Calculated properties

r2SCAN on HSE06 geometries predicts that a nearest-neighbor Al(La)–O(i) pair in hexagonal La2O3 in P-3m1 (charge +1, spin 1/2, about C1 symmetry, nucleus: La with 7 O at 2.34 to 2.82 Å, 5.02 Å from the atom with the most spin) (remark: the isotropic part lacks core polarization) has a ¹³⁹La isotropic hyperfine coupling constant of 14.1 MHz and a lanthanum-139 axial hyperfine parameter b (with A∥ = a + 2b) of 2.37 MHz.